Calculated properties

* LiRh3 (Imm2), after r2SCAN structural relaxation, unit cell with a < c < b: r²SCAN+SOC average Fermi velocity 5.66 ×10⁵ m/s
* KCu4S3 (P4/mmm), r2SCAN-relaxed structure: LAK average Fermi velocity 2.77 ×10⁵ m/s
* La2Te5 (Cmcm), after r2SCAN structural relaxation, unit cell with a < c < b: DFT (PBEsol) (remark: without dispersion, so weakly bound layers or chains may lie too far apart) average Fermi velocity 13.3 ×10⁵ m/s
* hexagonal close-packed Re, r2SCAN-relaxed structure: r2SCAN meta-GGA (remark: the lattice has imaginary phonons at 295 K in one or more functionals) average Fermi velocity 7.19 ×10⁵ m/s
* tetragonal YSi2, r2SCAN-relaxed structure: LAK average Fermi velocity 7.79 ×10⁵ m/s
* Ni3Si (Pm-3m), r2SCAN structure: LAK average Fermi velocity 1.93 ×10⁵ m/s
* MgGa (I4_1/a), r2SCAN-relaxed structure: DFT (PBEsol) average Fermi velocity 8.15 ×10⁵ m/s
* CaPdPb (P-62m), r2SCAN structure: r²SCAN+SOC average Fermi velocity 5.26 ×10⁵ m/s
* BaPdGe3 (I4mm), r2SCAN-relaxed structure: HSE06 hybrid DFT average Fermi velocity 9.23 ×10⁵ m/s
* RhSi (P2_1/c), structure optimized with r2SCAN, axes chosen so that c > b > a: LAK average Fermi velocity 3.87 ×10⁵ m/s
* NaZn4Sb3 (P6_3/mmc), r2SCAN-relaxed structure: LAK (remark: its Fermi surface is small, so slight doping could change this greatly; it has a gap, or nearly one, in some functional, so may be no metal) average Fermi velocity 4.31 ×10⁵ m/s
* CsCl-type OsSi, r2SCAN-relaxed structure: r2SCAN meta-GGA average Fermi velocity 12.6 ×10⁵ m/s
* PtHg2 (P4/mmm), r2SCAN structure: LAK (remark: the lattice has imaginary phonons at 295 K in one or more functionals) average Fermi velocity 11.6 ×10⁵ m/s
* potassium-intercalated graphite (KC8), structure optimized with r2SCAN, axes chosen so that c > b > a: HSE06 hybrid DFT average Fermi velocity 8.11 ×10⁵ m/s
* Ba3Cd2Sb4 (C2/m), r2SCAN structure, axes b < c < a: LAK (remark: without dispersion, so weakly bound layers or chains may lie too far apart; its Fermi surface is small, so slight doping could change this greatly) average Fermi velocity 3.51 ×10⁵ m/s
* C15 ZrW2, r2SCAN-relaxed structure: DFT (PBEsol) average Fermi velocity 6.32 ×10⁵ m/s
* LaIr2Ge2 (P4/nmm), r2SCAN-relaxed structure: r²SCAN+SOC average Fermi velocity 4.65 ×10⁵ m/s
* Y3Pt2Ga9 (Immm), r2SCAN structure, axes a < b < c: r²SCAN+SOC average Fermi velocity 6.49 ×10⁵ m/s
* YCoC2 (Amm2), structure optimized with r2SCAN, axes chosen so that c > b > a: LAK average Fermi velocity 2.66 ×10⁵ m/s
* Ba2Nb5O9 (P4/mmm), r2SCAN-relaxed structure: DFT (PBEsol) average Fermi velocity 5.71 ×10⁵ m/s
* AuBe5-type ZrCu5, r2SCAN-relaxed structure: LAK average Fermi velocity 3.88 ×10⁵ m/s
* ZrRu3C (Pm-3m), r2SCAN-relaxed structure: DFT (PBEsol) average Fermi velocity 5.72 ×10⁵ m/s
* RhSn2 (I4/mcm), r2SCAN-relaxed structure: r2SCAN meta-GGA average Fermi velocity 7.89 ×10⁵ m/s
* YCI (C2/m), geometry optimized at the r²SCAN level, axis convention b < a < c: HSE06 hybrid DFT (remark: without dispersion, so weakly bound layers or chains may lie too far apart) average Fermi velocity 6.32 ×10⁵ m/s
* Zr5Sn3N (P6_3/mcm), r2SCAN-relaxed structure: DFT (PBEsol) average Fermi velocity 3.13 ×10⁵ m/s
* α′-Ag3In, r2SCAN-relaxed structure: LAK average Fermi velocity 13.9 ×10⁵ m/s
* BaAu2 (P6/mmm), r2SCAN-relaxed structure: HSE06 hybrid DFT average Fermi velocity 9.62 ×10⁵ m/s
* BaPtSi3 (I4mm), r2SCAN-relaxed structure: r2SCAN meta-GGA average Fermi velocity 7.40 ×10⁵ m/s
* SrPtIn4 (Cmcm), r2SCAN structure, axes a < c < b: DFT (PBEsol) average Fermi velocity 8.09 ×10⁵ m/s
* NiSbSe (P213), r2SCAN structure: r²SCAN+SOC average Fermi velocity 3.91 ×10⁵ m/s
* SrAg4Sb2 (R-3m), r2SCAN structure: LAK average Fermi velocity 6.03 ×10⁵ m/s
* Rb2Au3Tl (Pmma), r2SCAN structure, axes a < b < c: LAK average Fermi velocity 6.77 ×10⁵ m/s